Computed values

Q: What does r2SCAN give for a fluorine–fluorine defect pair (F_O–Fᵢ) in monoclinic ZrO₂ in P2₁/c (remark: F_O–F_i(+2) can rearrange into a lower defect; F_O–F_i can rearrange into a lower defect)?
A: The ε(+1/+2) − Ev is -0.18 eV.

Q: What does r2SCAN+rVV10 give for the (001) surface of BaSrMnSe3 in Pnma (ending in Mn over Se, from the bulk band edges)?
A: The CBM depth below vacuum is 3.16 eV.

Task: estimate the r2SCAN+rVV10 with HSE06 band edges result for antisite cadmium on the magnesium sublattice (Cd_Mg) in ordered Mg₀.₄Cd₀.₆Te₀.₂S₀.₈ in I4̄m2 (under the most favorable growth conditions for the defect).
Answer: midgap formation energy -0.09 eV

Q: What does r2SCAN give for the (101) surface of ScHf2Fe3 in P4/mmm (ending in HfFe over ScFe)?
A: The electron work function is 3.39 eV.

Task: estimate the r2SCAN+rVV10 result for TlSnAsF₆ in P3.
Answer: exfoliation energy per unit area 38.1 meV/Å², energy per atom required to isolate a layer from the bulk 155 meV per atom, exfoliation energy E_exf with the layer frozen at its bulk geometry 58.1 meV/Å² and vacuum potential jump across the isolated layer 2.31 eV

Task: estimate the r2SCAN with HSE06 band edges result for antisite silicon on the tantalum sublattice (Si_Ta) in Sr₃Ta₆Si₄O₂₆ in P6̄2m (under the most favorable growth conditions for the defect) (remark: further charges may be stable).
Answer: formation energy at the VBM for charge state 0 2.01 eV and formation energy at the VBM for charge state -1 3.62 eV

Task: estimate the r2SCAN result for a neutral nickel-site vacancy (V_Ni) in half-Heusler MgNiBi (Ni-rich growth conditions).
Answer: formation energy 0.09 eV

Task: estimate the r2SCAN with HSE06 band edges result for a silicon dopant on a boron site (Si_B) in CaGaO(BO₃) in Ccc2.
Answer: number of unpaired spins in charge state +1 0.00, number of unpaired spins in charge state 0 1 and number of unpaired spins in charge state -1 0.00

Q: What does HSE06 give for a zirconium–vacancy defect pair (Zr_Hf–V_O) in monoclinic HfO₂?
A: The ε(−2/−1) − Ev is 5.58 eV and the Ec − ε(−2/−1) is 0.11 eV.

Q: What does HSE06 give for a chemically disordered alloy of Sc₀.₅Y₀.₅VO₄ in I4₁/amd?
A: The band gap from the valence band maximum to the conduction band edge near k = (0, 0, 0.19) is 4.45 eV.

Task: estimate the r2SCAN on a learned potential's paths result for V_Al migration in ordered Ga₀.₇₅Al₀.₂₅P in P4̄3m (ion charge: 3, path: the easiest).
Answer: migration barrier via the ion's own sites only 3.65 eV

Q: What does r2SCAN with HSE06 band edges give for F vacancy in SrCF in C2/m?
A: The number of unpaired spins in charge state +1 is 0.00 and the number of unpaired spins in charge state 0 is 1.

Q: What does r2SCAN give for the (110) surface of orthorhombic ZnSiN2 in Pna21 (ending in ZnN over Zn)?
A: The outward relaxation of surface N atoms relative to the slab center is 0.11 Å and the outward relaxation of surface Zn atoms relative to the slab center is -0.05 Å.

Task: estimate the r2SCAN result for a chemically disordered alloy of V₀.₅Ta₀.₅B in Cmcm.
Answer: heat of mixing 51.1 meV per atom, regular solution parameter Ω 0.409 eV per shared site, volumetric mass density 10.32 g/cm³ and V/V_Vegard − 1 1.4 %

Task: estimate the r2SCAN result for the (101) ordered Zr₁.₅Ti₀.₅Bi surface in Immm (terminated by half a plane of Ti, with Zr beneath).
Answer: electron work function 3.33 eV

Q: What does r2SCAN give for Be on Ga's site next to Sn on Ga's site in beta-Ga2O3 in C2/m?
A: The ε(0/+1) − Ev is 0.03 eV.

Task: estimate the r2SCAN with HSE06 band edges result for a nitrogen dopant on a silicon site (N_Si) in ordered TiPtSn₀.₅Si₀.₅ in Pm (Wyckoff 1a (0.25, 0, 0.24), at the chemical potential limit that most favors the defect) (remark: further charges may be stable).
Answer: formation energy at the VBM for charge state +1 5.77 eV, formation energy at the VBM for charge state 0 6.03 eV, formation energy at the VBM for charge state -1 6.11 eV, formation energy at the VBM for charge state -2 6.85 eV and formation energy at the VBM for charge state -3 7.90 eV

Q: What does r2SCAN give for a gallium–yttrium defect pair (Ga_Sn–Y_Sn) in α-SnO?
A: The metastable ε(+1/+2) − Ev is 0.14 eV and the metastable ε(0/+1) − Ev is 0.02 eV.

Task: estimate the r2SCAN result for a neutral copper-site vacancy (V_Cu) in CuNbTe₂ in P2₁/m (Cu-rich growth conditions).
Answer: formation energy before geometry optimization 0.09 eV and net magnetic moment change Δμ 0.0 μ_B

Task: estimate the HSE06 result for interstitial manganese (Mnᵢ) diffusion in SrTiO₃ in I4/mcm (tetragonal, charge state +3, unpaired electrons: 4).
Answer: 3D migration barrier 1.59 eV

Task: estimate the r2SCAN result for the (010) surface of ScAlN2 in Pmc21 (ending in ScN over Al).
Answer: γ_surf 1.84 J m⁻²

Task: estimate the r2SCAN+rVV10 result for a chemically disordered alloy of CdZnTe (Cd content 62.9%) in F4̄3m.
Answer: heat of formation -0.52 eV/atom

Q: What does r2SCAN give for the (211) Mg₁₀Ir₁₉B₁₆ surface in I4̄3m (terminated by 2 B, with Mg₆Ir₂ beneath and, on the other side, B-terminated, with B and Mg₂Ir₂ beneath)?
A: The surface energy averaged over both terminations is 1.93 J m⁻² and the average tensile surface stress (τ11 + τ22)/2 is 1.1 N/m.

Task: estimate the r2SCAN+rVV10 result for Ba2GeAs2 in P21/c.
Answer: E above hull 0.0 meV per atom, cohesive energy 4.04 eV/atom and volumetric mass density 5.29 g/cm³

Task: estimate the PBE0 result for C on Si's site next to a vacancy of Si in alpha-quartz SiO2 in P3221 (remark: C_Si–v_Si(0) may not be converged; C_Si–v_Si can rearrange into a lower defect).
Answer: binding energy (positive if bound) for C_Si× + V_Si× ⇌ (C_Si-V_Si)× 0.67 eV

Q: What does r2SCAN give for the (011) Sc₃Se₂S surface in Immm (Se-terminated, with Sc beneath and, on the other side, Sc-terminated, with S beneath)?
A: The surface energy averaged over both terminations is 0.98 J m⁻² and the average tensile surface stress (τ11 + τ22)/2 is 1.2 N/m.

Q: What does HSE06 give for a phosphorus–hydrogen defect pair (P_Si–Hᵢ) in zircon-type ZrSiO₄ (remark: shallow levels aren't counted)?
A: The most positive stable net charge is 2 e and the lower limit of the stable charge-state range is -2 e.

Q: What does r2SCAN+rVV10 give for Sb2SeS2 in Pnma?
A: The mean atomic volume is 28.1 Å^3/atom.

Task: estimate the r2SCAN result for the (101̄7) ordered Mg₀.₅Zn₀.₅O surface in R3̄m (terminated by half a plane of Zn, with O beneath, from the bulk band edges).
Answer: ionisation energy 5.35 eV

Task: estimate the r2SCAN result for a neutral zinc-site vacancy (V_Zn) in NiCu₂Zn in P4/mmm (Zn-rich growth conditions).
Answer: formation energy 1.92 eV

Task: estimate the r2SCAN+rVV10 result for Sr₂PtAl in R3m.
Answer: mean atomic volume 33.5 Å^3/atom

Task: estimate the r2SCAN result for vacancy-mediated vanadium diffusion on the platinum sublattice in Pt in Fm3̄m (fcc) (remark: In r2SCAN the guest polarises the host, so that the supercell has 14 Bohr magnetons at the lowest form, and 4 at the saddle).
Answer: 3D migration barrier 1.58 eV, highest saddle-point energy for solute jumps 1.58 eV, diffusion activation energy Q 2.07 eV, formation energy of a vacancy 0.58 eV and solute–vacancy binding energy Eb (Eb > 0 for attraction) 0.09 eV